SevenNet-0 (machine-learned potential) predicts that CoPdSn6 (R-3) has a lowest optical phonon frequency at Γ (imaginary shown as negative) of 34.18 1/cm.

SevenNet-l3i5 (machine-learned potential) gives SnTiSe4 (P-42c) a lowest optical phonon frequency at Γ (imaginary shown as negative) of 22.27 1/cm.

r2SCAN+D3(BJ)-ATM gives 4H-germanium carbide a lowest optical phonon frequency at Γ (imaginary shown as negative) of 122.5 1/cm, an average high-frequency dielectric constant of 7.542, a directionally averaged long-wavelength refractive index of 2.746 and a Δn (ne − no) of 0.040.

PBEsol predicts that Ru2Cu7 (Immm) has a lowest optical phonon frequency at Γ (imaginary shown as negative) of 52.24 1/cm.

PBEsol gives RbYO2 (R-3m) a lowest optical phonon frequency at Γ (imaginary shown as negative) of 75.72 1/cm, an average high-frequency dielectric constant of 3.764, a directionally averaged long-wavelength refractive index of 1.940 and a Δn (ne − no) of -0.104.

r2SCAN+D3(BJ) predicts that C10H8Cl2F2N2Pt (P-1) (at 0.5 GPa) has a lowest optical phonon frequency at Γ (imaginary shown as negative) of 62.72 1/cm.

HSE06 predicts that Pd2InSn (P4/mmm) has a lowest optical phonon frequency at Γ (imaginary shown as negative) of 20.39 1/cm.

PET-OMAD-S+D3(BJ) (machine-learned potential) gives Ba4AsTe2Br (I4/mmm) a lowest optical phonon frequency at Γ (imaginary shown as negative) of 41.39 1/cm.

r²SCAN predicts that ZrPt2Ni (I4/mmm) has a lowest optical phonon frequency at Γ (imaginary shown as negative) of 108.0 1/cm.

PET-MAD-S 1.6 (machine-learned potential) predicts that Ca3Sn2GeF18 (R32) has a lowest optical phonon frequency at Γ (imaginary shown as negative) of 48.50 1/cm.

PET-MAD-S 1.6 (machine-learned potential) predicts that B4NP2As (P3m1) has a lowest optical phonon frequency at Γ (imaginary shown as negative) of 124.8 1/cm.

SevenNet-0+D3(BJ) (machine-learned potential) gives SnAs2O7 (P6_3/m) a lowest optical phonon frequency at Γ (imaginary shown as negative) of -43.48 1/cm.

r²SCAN predicts that Cd3In (Pm-3m) (under biaxial strain of +2.4% in the (001) plane, other dimensions fixed) has a lowest optical phonon frequency at Γ (imaginary shown as negative) of 42.03 1/cm.

GFN1-xTB (tight binding) gives ordered Si0.5Sn0.5 (P-3m1) a lowest optical phonon frequency at Γ (imaginary shown as negative) of 26.67 1/cm.

PET-OMat-S (machine-learned potential) predicts that Pt4PdNi5 (P4/mmm) has a lowest optical phonon frequency at Γ (imaginary shown as negative) of 45.26 1/cm.

SevenNet-l3i5 (machine-learned potential) gives HfWCSi (R3m) a lowest optical phonon frequency at Γ (imaginary shown as negative) of 104.2 1/cm.

MACE-MPA-0 (machine-learned potential) predicts that Fe5Pt2PdNi2 (P4/mmm) has a lowest optical phonon frequency at Γ (imaginary shown as negative) of 53.54 1/cm.

PBEsol gives LuCdSn2 (P4/nmm) a lowest optical phonon frequency at Γ (imaginary shown as negative) of 52.57 1/cm.

vdW-DF2 predicts that MnIr2Ge (Fm-3m) has a lowest optical phonon frequency at Γ (imaginary shown as negative) of 112.7 1/cm.

PET-OMat-S (machine-learned potential) gives RbNa2P (Pmmn) a lowest optical phonon frequency at Γ (imaginary shown as negative) of 45.87 1/cm.

PET-OMAD-S (machine-learned potential) gives CaAl2P2 (R-3m) a lowest optical phonon frequency at Γ (imaginary shown as negative) of 119.0 1/cm.

PET-OMat-S (machine-learned potential) predicts that Au2Sn3 (P63/mmc) has a lowest optical phonon frequency at Γ (imaginary shown as negative) of 17.79 1/cm.

PET-OMat-S+D3(BJ) (machine-learned potential) gives BaFeTeO6 (P312) a lowest optical phonon frequency at Γ (imaginary shown as negative) of 87.90 1/cm.

PBEsol predicts that Nb2WVO8 (Cmmm) (remark: not the ground state; doubtful) has a lowest optical phonon frequency at Γ (imaginary shown as negative) of -84.97 1/cm.

PBEsol predicts that Fe3Se4 (Fd-3m) (remark: not the ground state) has a lowest optical phonon frequency at Γ (imaginary shown as negative) of -69.49 1/cm.

r²SCAN gives VSnO4 (Pmn2_1) a lowest optical phonon frequency at Γ (imaginary shown as negative) of -255.4 1/cm.

PET-OMAD-S (machine-learned potential) predicts that Ca2LaAgSe4 (Cmmm) has a lowest optical phonon frequency at Γ (imaginary shown as negative) of 23.37 1/cm.

r²SCAN predicts that Ca2PtAu (Amm2) (+1.2% [100] uniaxial strain) has a lowest optical phonon frequency at Γ (imaginary shown as negative) of 66.84 1/cm.

HSE12 gives Hf2ZnAl (Pmmm) a lowest optical phonon frequency at Γ (imaginary shown as negative) of 87.73 1/cm.

MACE-MPA-0 (machine-learned potential) predicts that TaCu5 (P4/mmm) has a lowest optical phonon frequency at Γ (imaginary shown as negative) of 70.91 1/cm.

SevenNet-l3i5 (machine-learned potential) predicts that La2ScGaO6 (C2/m) has a lowest optical phonon frequency at Γ (imaginary shown as negative) of 82.63 1/cm.

PET-OMAD-S (machine-learned potential) gives Na3VTe4 (I-43m) a lowest optical phonon frequency at Γ (imaginary shown as negative) of 46.61 1/cm.